DFT results

[DFT-r2SCAN] P_Ru at the Σ3 (112)[11̄0] STGB in CsCl-type RuAl, solute concentration at the boundary of 1 atom/0.87 nm² (remark: not checked against measurements; the host has moments that may be an artifact): segregation energy from a substitutional site in bulk RuAl (negative if bound) (most stable site) = -1.03 eV